Task: estimate the HSE06 hybrid DFT result for vacant O site in amorphous In–Ga oxide (In:Ga = 1:5) (EF at CBM, ½O2 as reference state, 180-atom structure no. 7) (remark: a learned potential made the glass; not checked against measurements).
Answer: lowest defect formation energy over all sites, charge state +2 2.90 eV and lowest defect formation energy over all sites, charge state 0 2.88 eV

Task: estimate the r2SCAN+rVV10//rev-vdW-DF2 result for CCHCHCHCH(C)O* → CHCHCHC* + CCHO* on Ru(10-11) (remark: the same calculation in rev-vdW-DF2 missed its lab check).
Answer: forward activation barrier from the adsorbed reactant 0.43 eV

Task: estimate the r2SCAN ΔSCF on r2SCAN+rVV10 geometries result for a Hf atom (in C12H33HfN4; bonded to 4 N, and to O of the surface) of reacted Hf(NEtMe)4 (turned into C12H33HfN4 (with H from the slab, on O)) on α-quartz SiO2(0001) with 9.7 geminal silanols per nm² (coverage 0.70 per nm²) (remark: not checked against measurements; other products may be lower; less sure for a transition metal in a compound).
Answer: Hf 4f7/2 core-level shift with respect to Hf bound to 4 N in gas-phase TEMAH 0.49 eV, initial-state part of the Hf 4f7/2 shift (relative to Hf bonded to 4 N in gaseous Hf(NEtMe)4) 1.09 eV and final-state (screening) part of the Hf 4f7/2 shift (relative to Hf bonded to 4 N in gaseous Hf(NEtMe)4) -0.60 eV

Task: estimate the r2SCAN+rVV10 result for polar orthorhombic (space group No. 29) HfO2 with Y on 6.25% of cation sites, compensating V_O on 1.56% and uncompensated V_O on 1.56% of O sites (zero external stress, one special quasi-random Hf30Y2O62 cell, domain-wall-free switching with interchange of the spacer and polar layers).
Answer: mean anion–cation relative displacement 0.549 Å and average effective charge carried by an anion during switching -2.07 e

Q: What does HSE06 (relaxed in HSE06) give for one Cl atom replacing one O atom in amorphous In-Ga-Zn oxide (In:Ga:Zn atomic ratio 1:3:2) (originally fourfold-coordinated O site, 1.84 Å to Ga, 1.98 Å to Zn, 2.01 Å to Ga, 2.16 Å to Zn) (remark: a learned potential made the glass; not checked against measurements; one site in one model; the ion has left its site, so it's more like an interstitial near a neutral vacancy; a lower form of another sort isn't counted)?
A: The transition level ε(+/−) measured down from the CBM is -0.23 eV.

Task: estimate the r2SCAN meta-GGA result for a Zn atom (bonded to 4 O; 2.84 Å from the defect) at an O vacancy (charge +2; the missing O was bonded to 1 In and 4 Zn; nearest metals Zn at 2.0 Å, Zn at 2.0 Å, In at 2.3 Å, Zn at 2.8 Å and Zn at 2.9 Å) in amorphous In-Zn oxide (In:Zn = 1:3) (remark: such values missed their lab check; a learned potential made the glass).
Answer: ⁶⁷Zn C_Q 23.6 MHz and electric-field-gradient (EFG) asymmetry η 0.53

Task: estimate the DFT (PBEsol) result for polar orthorhombic (Pca21) Hf0.5Zr0.5O2 with Ga on 6.25% of the cation sites and compensating vacancies on 1.56% of the O sites ((111) film at -1% biaxial strain, one quasi-random Hf15Zr15Ga2O63 cell, single domain, axis 1 the long one and 3 along the polarization as counted from fluorite) (remark: not checked against measurements).
Answer: elastic stiffness constant C44 71 GPa, elastic stiffness constant C55 59 GPa and elastic stiffness constant C66 100 GPa

Task: estimate the HSE06//r2SCAN+rVV10 result for the reaction O(surface) + H2S(g) → S(surface) + H2O(g) on initially bare bixbyite In2O3(111), after replacing 5.1 O per nm² by S (1.78 nm² cell) (remark: not checked against measurements).
Answer: cumulative average reaction energy up to this coverage, starting from zero -1.11 eV and avg. reaction energy, initial coverage 3.4 nm⁻², final coverage as stated -0.74 eV